## CaGa2SiO6 in Cc
HSE06 results
enthalpy of formation: -2.54 eV per atom

## Cu2 Pd1 Zn2 in R-3m, #166
PBEsol results
volume: 12.8 Å³/atom